## La2Ce3AcN6 (C2/m, #12)
r²SCAN results
mean Bader basin volume (La): 20.2 Å³
mean Bader basin volume (Ce): 18.1 Å³
mean Bader basin volume (Ac): 22.9 Å³
mean Bader basin volume (N): 15.8 Å³